First-principles data

We ran r2SCAN meta-GGA on an O atom (bonded to 3 In and 1 Zn; 3.14 Å from the defect) at interstitial H (charge -1; as a hydroxyl; nearest metals Zn at 2.4 Å, Zn at 2.5 Å, Zn at 2.7 Å, In at 3.2 Å and Ga at 3.3 Å) in amorphous InGaZnO4 of low density (5.53 g/cm³) (remark: not checked against measurements; a learned potential made the glass; it may ionize in a larger cell; metals trap two of the electrons, and in HSE06 such forms are almost never as stable as charge +1; includes a lasting rearrangement of the glass; without the cell's charged background, about 0.2 eV higher per unit of positive charge; with the core hole its sign may differ) and found that its O 1s binding energy shift without final-state effects, relative to the O average in the defect-free film is 0.28 eV and its initial-state O 1s core-level binding energy shift relative to the same atom in the defect-free structure is 0.04 eV.